Computed values

Crystal & Symmetry & Case & Method & Remark & Result \\
\hline
La(C2H4O7P2)(H2O)5⁻ (aq) & - & dodecahedral, singlet, ligand bound by 3 phosphoryl O, protonated at alcohol O; ligand, in any protonation state: 1-hydroxyethane-1,1-diphosphonate & B3LYP-D4/C-PCM with 12 explicit outer waters & - & mean length of the La–O bonds to the ligand's phosphoryl donors 2.580 Å; average La–O distance to the coordinated water molecules 2.651 Å; H-bond count with outer waters (solute as donor) 7 \\
cubic GaAs & - & complex of Ga on the As site and a Si-on-As substitution, charge +1, spin 1, about Cs symmetry, nucleus: As with 4 Ga at 2.43 to 2.47 Å, 4.03 Å from the atom with the most spin, mean of 2 alike & HSE06 & the ground state is unsure; the isotropic part lacks core polarization; in a test radical the isotropic part was over 25% off the all-electron value & smallest-magnitude principal value of the ⁷⁵As hyperfine tensor 2.45 MHz; ⁷⁵As A-tensor principal value (second largest in magnitude) 3.83 MHz; ⁷⁵As principal hyperfine coupling constant of largest magnitude 30.3 MHz \\
glassy In2O3 & - & In atom (bonded to 5 O; to 4 O without the defect; 3.25 Å from the defect) at an O vacancy holding one H (charge -1; as H on metal; the missing O was bonded to 3 In; nearest metals In at 1.7 Å, In at 1.9 Å, In at 2.2 Å, In at 3.3 Å and In at 3.7 Å) & r²SCAN & not checked against measurements; a learned potential made the glass; the structure isn't a minimum in HSE06; it may ionize in a larger cell; metals trap two of the electrons, and in HSE06 such forms are almost never as stable as charge +1; without the cell's charged background, about 0.2 eV higher per unit of positive charge; with the core hole its sign may differ & ΔEB(In 1s, initial state) with respect to the pristine-film In average 0.19 eV; initial-state contribution to the In 1s binding energy shift, referenced to the same atom with no defect present -0.01 eV \\
Ge-I & - & Cr at an interstitial site, at the measured lattice, charge +1, spin 5/2, about Td symmetry, nucleus: Cr with 10 Ge at 2.57 to 2.86 Å, part of the defect and with the most spin & HSE06 & - & spin-up minus spin-down electron count in the atom's Voronoi cell 4.228 electrons; Ns↑ − Ns↓ in the atom's PAW sphere 0.035 electrons; local p-channel spin population (PAW-sphere projection) 0.035 electrons; Nd↑ − Nd↓ in the atom's PAW sphere 3.917 electrons \\
clean α-quartz SiO2(0001) with siloxane-bridge termination & - & etch step (*O)2SiF2 + HCl(g) → (*O)SiClF2 + *OH (HCl breaking the Si-O back bond; once the site has reacted with 2 HF), simulation cell of 1.44 nm² & rev-vdW-DF2//r²SCAN+rVV10 & not checked against measurements & pre-reaction adsorption energy (negative = favorable) -0.21 eV; energy of the product state with respect to the non-interacting reactants 0.17 eV; reaction energy from separated reactants to product at the most favorable site found -0.09 eV \\
B3 AlAs & - & complex of a Be-on-Al substitution and a Si-on-Al substitution, charge 0, atom: Si with 4 As at 2.38 to 2.41 Å, part of the defect & r²SCAN ΔSCF & such values missed their lab check; one k-point can split like atoms by about 0.3 eV; the frozen core may make Si's shifts 10 to 20% too large; less sure, as charge may have moved towards the hole & Si 2p binding energy minus that of silicon substituting for aluminum in charge state +1 -0.36 eV; final-state relaxation contribution to the Si 2p BE shift (reference: Si on the Al sublattice at charge +1) 0.01 eV \\
atomic Cl adsorbed on Co/Si-terminated CoSi(100) precovered with 6.8 CH3 per nm² & - & 1.17 nm² cell & optB88-vdW//rev-vdW-DF2 & the same calculation in rev-vdW-DF2 missed its lab check on clean surfaces & surface binding energy of the adsorbate, Eb (negative if bound) -3.09 eV; change in adsorption energy relative to the clean surface (positive = weaker binding) 0.32 eV \\
reaction of MoOCl3 with N2H4 to form MoO(NH2NH)Cl2 and HCl in the gas phase & - & - & r²SCAN-D4//ωB97X-D3(BJ) & the same calculation in ωB97M-V missed its lab check on activation energies; the saddle lies below the separated products & activation enthalpy at 298 K relative to the separated reactants on the doublet surface -40.0 kJ/mol \\
vacuum-separated Hf0.5Zr0.5O2 (101) slab containing 4 cation planes and constructed from the non-centrosymmetric orthorhombic structure (space group Pca2_1) & - & c as the polar axis, Hf and Zr alternating plane by plane, 1 by 2 supercell of area 74 Å² with 1 O²⁻ shifted to its positive face from its negative face & LDA on r²SCAN+rVV10 geometries & not checked against measurements; the bare film is only metastable; it may have no barrier to the lower form; only metastable & ΔE per added surface charge pair vs. the bare slab (ΔE < 0 is favorable) 0.026 eV \\
V_O near the interface of amorphous HfO2 deposited on monolayer WS2 & - & d = 5.1 Å from interface 2 into a-HfO2, local coordination 3 × Hf & TASK & one site in one model; one charge is only metastable; the defect moves or rebonds away from this site; not converged with the cell's size; a lower structure may be missing; the same calculation in HSE06 missed its lab check & CTL (+2/+1) referenced to the VBM of single-layer WS2 5.47 eV; CTL (+2/0) referenced to the VBM of single-layer WS2 3.95 eV \\
anatase TiO2 & I41/amd & Fe-on-Ti substitution, N↑ − N↓ equivalent to 4 μB at q = +2 and 3 μB at q = +1 & HSE06 & the same atoms are lower as another defect; the spin is unsure; the host itself traps this carrier about as well & double donor level (2+/+) above Ev 0.74 eV; double donor level (2+/+) below Ec 2.94 eV \\
HfAl2O5 with an amorphous structure & - & reaction Al-O + H2 → Al-H + H-O of one molecule with one Al-O bond, attack on Al in one AlO4 unit, breaking a representative 1.79 Å bond to O with 2 Al and 2 Hf neighbors at 107°, 109° and 110° to that bond & r²SCAN+rVV10 & this method missed its lab check on reaction energies; a learned potential made the glass; other bonds change too; the search is unsure in glasses with a metal; the attacked bond doesn't fully break & ΔE_rxn (vs. free molecule + empty glass, negative = favourable) 1.98 eV \\